Simulation summary

NbAl6 (C2/m, no. 12), uniaxial strain ε = -0.8% along [001]; HSE06; calculated band gap: 0.00 eV